Calculations on solid Ca(C9H19N4)2 (C9H19N4 has SMILES CC(=CC(C)=NN(C)C)[N-]N(C)C) (crystal of discrete molecules packed in P21/c, 4 f.u. in the primitive cell) with rev-vdW-DF2 yield a d_avg(Ca–N) of 2.364 Å, a minimum intermolecular H–H distance of 2.13 Å, a minimum intermolecular C–H distance of 2.76 Å and a minimum intermolecular C–C distance of 3.48 Å.